DFT results

α-cristobalite SiO2(101) surface with 4.9 single silanol groups/nm², reaction O-TaCl3(OH)* + H2O → O-TaCl2(OH)2* + HCl (co-reactant's ligand exchange; following O-H* + TaCl5 → O-TaCl4* + HCl and then O-TaCl4* + H2O → O-TaCl3(OH)* + HCl; the grafted Ta is bonded to one O and one OH of the surface), 1.63 nm² cell | HSE06-D3(BJ)//r2SCAN+rVV10 (remark: r2SCAN+rVV10 missed its lab check on barriers; no saddle was found) | E_act (adsorbed reactants → TS): 1.10 eV | overall energy barrier including desorption (largest rise from any state to a subsequent one): 1.10 eV
fluorinated (-111)-oriented slab of monoclinic ZrO2 with 18.0 × 10¹⁴ fluorine atoms per cm², ligand transfer F* + Ga(CH3)3 → CH3* + GaF(CH3)2, which hands CH3 to a top Zr atom (originally bonded to 5 F and 3 O), 1.33 nm² cell | RPBE//r2SCAN+rVV10 (remark: r2SCAN+rVV10 missed its lab check on barriers; a lower path may exist; the starting site has a lower form; the surface is metastable, as it has a lower form) | E(TS) − E(adsorbed state): 0.87 eV | transition-state energy relative to the separated reactants: 1.14 eV | energy barrier of the back reaction from the adsorbed products: 0.57 eV
(0001) face of β-Si3N4 bearing 6.0 NH2 and 6.0 NH per 100 Å², reaction N-AlEt2* + N2H4 → N-AlEt(NHNH2)* + C2H6 (co-reactant's ligand exchange; following N-H* + AlEt3 → N-AlEt2* + C2H6; the grafted Al is bonded to one N and two NH2 of the surface), 1.50 nm² cell | HSE06-D3(BJ)//r2SCAN+rVV10 (remark: r2SCAN+rVV10 missed its lab check on barriers; a higher saddle may lie on the way) | E_act (adsorbed reactants → TS): 1.50 eV | transition-state energy relative to the separated reactants: 0.99 eV | back-reaction barrier from the surface-bound products: 2.11 eV
pristine GaAs(001) c(4×4)β, reaction AsH2C(CH3)3(g) → AsHC(CH3)3* + H* (dissociative adsorption) at the two atoms of one dimer (bare As and bare As), the dimer is the middle one of its block, 1.28 nm² cell | rev-vdW-DF2//r2SCAN+rVV10 (remark: r2SCAN+rVV10 missed its lab check on barriers) | barrier height referenced to the adsorbed state: 1.58 eV | transition-state energy relative to the separated reactants: 1.12 eV | effective energy barrier (largest climb from any state to any later state on the path): 1.58 eV
2×1-reconstructed clean Si(001), reaction NH3(g) → NH2* + H* (dissociative adsorption) at neighbouring atoms of two dimers in one row (bare Si and bare Si), 2.36 nm² cell | RPBE//r2SCAN+rVV10 (remark: r2SCAN+rVV10 missed its lab check on barriers; a state with two lone dangling bonds may have a lower, spin-polarized form) | barrier height referenced to the adsorbed state: 0.89 eV | transition-state energy relative to the separated reactants: -0.20 eV | reverse activation energy: 1.18 eV
clean (110) surface of InAs, reaction NH3(g) → NH2* + H* (dissociative adsorption; NH2 goes to the In atom and H to the As atom) at two bonded surface atoms (bare In and bare As), 1.57 nm² cell | rev-vdW-DF2//r2SCAN+rVV10 (remark: r2SCAN+rVV10 missed its lab check on barriers) | barrier height referenced to the adsorbed state: 2.02 eV | transition-state energy relative to the separated reactants: 1.03 eV | reverse activation energy: 0.41 eV
clean monoclinic WO3(001), reaction H2S → SH* + H* (dissociative adsorption), 1.08 nm² cell | RPBE//r2SCAN+rVV10 (remark: r2SCAN+rVV10 missed its lab check on barriers) | barrier height referenced to the adsorbed state: 1.09 eV | transition-state energy relative to the separated reactants: 0.99 eV | reverse activation energy: -0.05 eV | effective energy barrier (largest climb from any state to any later state on the path): 1.14 eV
clean Ge(111) 2×2 surface with Ge adatoms, reaction PCl3(g) → PCl2* + Cl* (dissociative adsorption; PCl2 goes to the Ge adatom and Cl to the Ge rest atom) at an adatom and the nearest rest atom (bare Ge and bare Ge), 1.66 nm² cell | HSE06-D3(BJ)//r2SCAN+rVV10 (remark: r2SCAN+rVV10 missed its lab check on barriers; a barrierless path may exist) | barrier height referenced to the adsorbed state: 0.88 eV | transition-state energy relative to the separated reactants: 0.09 eV | reverse activation energy: 1.95 eV | effective energy barrier (largest climb from any state to any later state on the path): 0.88 eV
otherwise clean AlN(11-20), reaction H2(g) + Cl* → H* + HCl(g) (exchange with a surface group; the molecule's H atom bonds to the surface group's Cl atom, and the rest of the molecule stays on the surface) at a surface Al atom, a neighbouring N bears H, 1.07 nm² cell | HSE06-D3(BJ)//r2SCAN+rVV10 (remark: not checked against measurements; no saddle was found) | E_act (adsorbed reactants → TS): 2.23 eV
Si0.5Ge0.5(100)-2×1 with one H saturating the dangling bond of each dimer atom, etch step (*Ge)(*Si)(*SiH)GeH + HCl(g) → (*Ge)(*Si)GeHCl + *SiH2 (HCl breaking the Ge-Si dimer bond), at the Ge that starts bonded to H at 1.54, Si at 2.40, Si at 2.46 and Ge at 2.44 Å, whose 2.46 Å bond breaks, 1.22 nm² cell | HSE06-D3(BJ)//r2SCAN+rVV10 (remark: r2SCAN+rVV10 missed its lab check on barriers; a lower path may exist; one random arrangement of the alloy) | E_act (adsorbed reactants → TS): 1.59 eV | transition-state energy relative to the separated reactants: 1.34 eV | reverse activation energy: 2.03 eV | overall reaction barrier, taken as the greatest climb from any state to one after it: 1.59 eV
a-GeSe2, reaction Ge-Se + HF → Ge-F + H-Se of one molecule with one Ge-Se bond, at one 2.41 Å bond picked as typical, with the attacked Ge bonded to 4 Se, and the leaving Se to 2 Ge at an angle of 103° to the bond | rev-vdW-DF2 on r2SCAN+rVV10 geometries (remark: barely checked against measurements; a learned potential made the glass; probably about 0.2 eV too low, to judge by coupled cluster on molecules; a higher saddle may lie on the way) | ΔE‡ relative to the molecule's lowest minimum beside the bond: 1.20 eV
MgF2(110) surface, ligand transfer F* + AlCl(CH3)2 → Cl* + AlF(CH3)2, which hands Cl to a top Mg atom (originally bonded to 5 F), 1.58 nm² cell | rev-vdW-DF2//r2SCAN+rVV10 (remark: r2SCAN+rVV10 missed its lab check on barriers; no saddle was found; the ligand ends on another atom) | E(TS) − E(adsorbed state): 1.86 eV